Computed values

According to WC, SrMg₄Ge₃ in No. 123 has a near-Fermi-level density of states (DOS, window half-width ≈ 0.4 eV) of 0.185 states/eV per atom.

At the r²SCAN level, V substituting for Ti (site 2 of 4) in Ti8Ta2C5 in P-1 (1 in 16) shows a near-Fermi-level density of states (DOS, window half-width ≈ 0.4 eV) of 0.627 states/eV per atom.

At the r²SCAN level, a bismuth-for-antimony substitution in YZrSb in No. 139 (substituted fraction x = 1/10) shows a near-Fermi-level density of states (DOS, window half-width ≈ 0.4 eV) of 0.910 states/eV per atom.

At the r2SCAN+SOC level, a copper-for-zinc substitution (8-fold site) in Sr₂Ag₄Zn₃In in No. 21 (substituted fraction x = 1/9) shows a near-Fermi-level density of states (DOS, window half-width ≈ 0.4 eV) of 0.447 states/eV per atom.

According to PBEsol, a cobalt-for-platinum substitution in C15 CePt₂ (substituted fraction x = 1/16) has a near-Fermi-level density of states (DOS, window half-width ≈ 0.4 eV) of 2.713 states/eV per atom, a spin polarisation of the electronic states near the Fermi level of 34.40 %, a cell spin magnetic moment of 3.398 μB and a largest single-site spin moment (m_max) of 0.481 μB.

According to HSEsol, a cobalt-for-nickel substitution in MoNiAl₁₀ in No. 148 (substituted fraction x = 1/4) has a near-Fermi-level density of states (DOS, window half-width ≈ 0.4 eV) of 0.377 states/eV per atom.

According to OFR2, a bromine-for-oxygen substitution in romarchite (SnO) (substituted fraction x = 1/16) has a near-Fermi-level density of states (DOS, window half-width ≈ 0.4 eV) of 0.117 states/eV per atom.

According to r2SCAN+rVV10, corundum-type V2O3 in R-3c has a near-Fermi-level density of states (DOS, window half-width ≈ 0.4 eV) of 0.480 states/eV per atom, a spin polarisation of the electronic states near the Fermi level of 99.01 % and a largest single-site spin moment (m_max) of 1.657 μB. Experiment gives V2O3 (R-3c) an ordered moment of 1.2 μB (for V).

According to PBEsol, S substituting for N (next to 3 Ta and 3 W) in TaW3N4 in P-6m2 (1 in 16) has a near-Fermi-level density of states (DOS, window half-width ≈ 0.4 eV) of 0.436 states/eV per atom.

According to r2SCAN+rVV10, MgNi₆In₅ in No. 12 has a near-Fermi-level density of states (DOS, window half-width ≈ 0.4 eV) of 0.523 states/eV per atom.

According to r²SCAN, CuPS in No. 62 has a near-Fermi-level density of states (DOS, window half-width ≈ 0.4 eV) of 0.079 states/eV per atom.

At the r²SCAN level, Ba₂TiNbO₆ in No. 225 (remark: doubtful) shows a near-Fermi-level density of states (DOS, window half-width ≈ 0.4 eV) of 0.212 states/eV per atom.

At the r²SCAN level, a lithium-for-nickel substitution in V₆PtNi in No. 200 (substituted fraction x = 1/4) shows a near-Fermi-level density of states (DOS, window half-width ≈ 0.4 eV) of 1.129 states/eV per atom.

At the r²SCAN level, Se substituting for S in Sc6As3PS2 in P-1 (1 in 6) shows a near-Fermi-level density of states (DOS, window half-width ≈ 0.4 eV) of 0.299 states/eV per atom.

At the PBEsol level, a neutral yttrium vacancy in YAuBi₂ in No. 123 (supercell size: 32 atoms) shows a near-Fermi-level density of states (DOS, window half-width ≈ 0.4 eV) of 0.492 states/eV per atom.

According to HSE06, ZrNi₅Al₄ in No. 123 has a near-Fermi-level density of states (DOS, window half-width ≈ 0.4 eV) of 0.408 states/eV per atom.

According to LDA, Zr₂PdNiGe₄ in No. 6 has a near-Fermi-level density of states (DOS, window half-width ≈ 0.4 eV) of 0.391 states/eV per atom.

At the HSE06 level, a neutral silicon vacancy (next to 1 Ge and 3 Si) in ordered Sn₀.₆Ge₀.₁Si₀.₃ in No. 1 (supercell size: 30 atoms) (remark: doubtful: a label or description may not fit the structure that was computed) shows a near-Fermi-level density of states (DOS, window half-width ≈ 0.4 eV) of 0.207 states/eV per atom.

According to HSE06, Lu4Rh7Ge6 in Im-3m has a near-Fermi-level density of states (DOS, window half-width ≈ 0.4 eV) of 0.313 states/eV per atom.

According to LDA, ordered Pt₅In₀.₅Ga₂.₅ in No. 10 has a near-Fermi-level density of states (DOS, window half-width ≈ 0.4 eV) of 0.298 states/eV per atom.

According to PBEsol, a manganese-for-cobalt substitution (site 5 of 7) in Co₇Ni₂Cu in No. 156 (14.3% Mn substitution) has a near-Fermi-level density of states (DOS, window half-width ≈ 0.4 eV) of 1.088 states/eV per atom, a spin polarisation of the electronic states near the Fermi level of -34.11 %, a cell spin magnetic moment of 10.04 μB and a largest single-site spin moment (m_max) of 1.674 μB.

At the PBEsol level, Nb substituting for V (10-fold site) in VNi in Pnma (1 in 16) shows a near-Fermi-level density of states (DOS, window half-width ≈ 0.4 eV) of 1.026 states/eV per atom.

At the MS1 level, Rb₄NiO₄ in No. 12 shows a near-Fermi-level density of states (DOS, window half-width ≈ 0.4 eV) of 0.214 states/eV per atom, a spin polarisation of the electronic states near the Fermi level of -62.70 % and a largest single-site spin moment (m_max) of 0.961 μB.

According to r2SCAN+rVV10, C15 TiCo₂ in No. 227 has a near-Fermi-level density of states (DOS, window half-width ≈ 0.4 eV) of 1.324 states/eV per atom.

According to r²SCAN, Cr₄AgZnTe₅Se₃ in No. 8 has a near-Fermi-level density of states (DOS, window half-width ≈ 0.4 eV) of 0.271 states/eV per atom, a spin polarisation of the electronic states near the Fermi level of 29.50 %, a largest single-site spin moment (m_max) of 3.172 μB and an enthalpy of mixing ΔH_mix from the F4̄3m end members Cr₄AgZnTe₈ and Cr₄AgZnSe₈ of 22.14 meV atom⁻¹.

According to PBEsol, La₂Ni₄GeP₃ in No. 99 has a near-Fermi-level density of states (DOS, window half-width ≈ 0.4 eV) of 0.536 states/eV per atom.

At the HSE12 level, neutral molybdenum on the rhodium site (next to 4 Mo and 8 Rh) in MoRh₂ in No. 63 (supercell size: 36 atoms) shows a near-Fermi-level density of states (DOS, window half-width ≈ 0.4 eV) of 0.515 states/eV per atom.

According to LDA, Ti2FeIr2CuAl2 in P-4m2 has a near-Fermi-level density of states (DOS, window half-width ≈ 0.4 eV) of 0.583 states/eV per atom.

At the HSE06 level, Sn substituting for In in rock-salt InAs in Fm-3m (1 in 16) shows a near-Fermi-level density of states (DOS, window half-width ≈ 0.4 eV) of 0.492 states/eV per atom.

At the HSE06 level, NpRh3 in R-3m shows a near-Fermi-level density of states (DOS, window half-width ≈ 0.4 eV) of 0.715 states/eV per atom, a spin polarisation of the electronic states near the Fermi level of 17.19 % and a largest single-site spin moment (m_max) of 2.875 μB.

At the mBEEF level, Ni₂AlO₄ in No. 141 shows a near-Fermi-level density of states (DOS, window half-width ≈ 0.4 eV) of 0.412 states/eV per atom, a spin polarisation of the electronic states near the Fermi level of 98.62 % and a largest single-site spin moment (m_max) of 1.361 μB.

At the PBEsol level, a magnesium-for-indium substitution (site 1 of 3) in IrIn₆ in No. 123 (substituted fraction x = 1/24) shows a near-Fermi-level density of states (DOS, window half-width ≈ 0.4 eV) of 0.432 states/eV per atom.